Q: What does PBEsol give for LaPtSb (space group P63mc)?
A: The theoretical band gap is 0.00 eV.

Task: estimate the r2SCAN result for Bi1 Na2 O4 Y1 (space group P2/m, monoclinic) (2.5 GPa) (remark: doubtful: two programs disagree under PBEsol).
Answer: static dielectric constant 50.8

Task: estimate the HSE06 result for S1 Ti1 Y1 (space group P4/nmm, tetragonal).
Answer: theoretical band gap 0.00 eV

Q: What does PET-OMAD-S (machine-learned potential) give for C1 Si5 (space group I-4m2, tetragonal) (biaxially strained by +2.25% in the (001) plane, cell otherwise fixed)?
A: The energy relative to the unstrained cell is 12.30 meV/atom and the mean in-plane stress, positive in tension is 5.098 GPa.